First-principles data

ωB97M-V//ωB97X-D3(BJ) predicts that the gas-phase dissociative ionization e⁻ + S(OH)(OiPr) → S(OiPr)⁺ + OH + 2 e⁻ (remark: not checked against measurements) has a thermochemical threshold Eth(0 K) of 11.55 eV.

r2SCAN meta-GGA predicts that B substituting for Si at the Σ11 (113)[1-10] symmetric tilt grain boundary in fluorite CoSi2 (2.13 solute atoms per nm²) has a min. B-Si interatomic distance, d_min of 2.04 Å, a min. B-Co interatomic distance, d_min of 2.10 Å and an expansion normal to the boundary relative to the clean boundary of -0.11 Å.

r2SCAN+rVV10 gives h-BN-like AlN with 12.5% Hf and 4.17% compensating vacancies on the cation sublattice, constrained to be planar (fully relaxed, single Al40Hf6N48 SQS) an effective CN of Al of 4.5, an average first-shell bond length of Al of 1.948 Å, an effective CN of Hf of 4.8, an average first-shell bond length of Hf of 2.071 Å, an effective CN of N of 4.3 and an average first-shell bond length of N of 1.963 Å.

B3LYP-D4/C-PCM with no outer waters gives [CuF3]²⁻ in aqueous solution (distorted T-shaped, singlet) a shortest copper–fluorine bond length of 1.900 Å and a length of the longest copper–fluorine bond of 2.299 Å.